Simulation summary

When Hf₆IrN₄ (Cmcm, orthorhombic) is calculated with DFT-r2SCAN, the mass density is 14.51 g/cm3, the energy relative to competing phases is 33 meV/atom, the cohesive energy is 7.53 eV/atom and the total DOS at the Fermi energy is 0.33 per eV per atom. We ran r2SCAN+rVV10 on YBi4Te7 (P-3m1) and found that its heat of formation is -0.5 eV/atom. When Hf₄TiN₄(310) surface (I4/m, tetragonal) is calculated with DFT-r2SCAN, the electron work function is 2.7 eV. We ran r2SCAN+rVV10 on layered LiRhO₂(0001) surface (R-3m, rhombohedral) and found that its electron affinity χ from a semilocal functional is 0.91 eV and its ionization energy (IE) calculated with a semilocal XC functional is 2.76 eV. When TaNb₂Be₂ (P4/mbm, tetragonal) is calculated with DFT-r2SCAN, the heat of formation is -0.2 eV/atom. We ran DFT-r2SCAN on KCeS₂ (R-3m, rhombohedral) and found that its computed band gap is 0.9 eV. We ran r2SCANh on HgSn4S8 (R-3m) and found that its atomic volume is 25 Å³ per atom. When Pt₂Cu₂Be (I4/mmm, tetragonal) is calculated with DFT-r2SCAN, the K_0 is 207 GPa. When TiHg (P4/mmm, tetragonal) is calculated with DFT-r2SCAN, the computed band gap is 0.0 eV. We ran r2SCAN+rVV10 on Zr6Ru7Al16 (Fm-3m) and found that its mass density is 6.07 g/cm3, its energy relative to competing phases is 26 meV/atom, its cohesive energy is 5.61 eV/atom and its total DOS at the Fermi energy is 0.53 per eV per atom. When BaSrInNbO₆ (F-43m, cubic) is calculated with DFT-HSE06, the magnetic moment is 0.0 μB per atom. When MgCoO₃ (Cmcm, orthorhombic) is calculated with DFT-r2SCAN, the atomic volume is 9 Å³ per atom. When inverse trirutile Cr₂WO₆(211) surface is calculated with DFT-r2SCAN, the surface energy γ is 1.5 J m⁻². When NbPt₂(110) surface (Immm, orthorhombic) is calculated with DFT-r2SCAN, the surface energy γ is 2.0 J m⁻². When ScInGaAlO₆ (Pna2₁, orthorhombic) (without spin polarization) is calculated with DFT-r2SCAN, the heat of formation is -2.7 eV/atom. When layered perovskite Sr₂MoO₄ (I4/mmm, tetragonal) is calculated with r2SCAN+rVV10, the largest site-resolved magnetic moment is 0.84 Bohr magnetons, the spontaneous magnetization is 0.00 T, the spin polarization ratio at the Fermi energy (absolute value) is 0.00 % and the energy of the lowest non-ferromagnetic order relative to the ferromagnetic state is -73 meV per magnetic atom.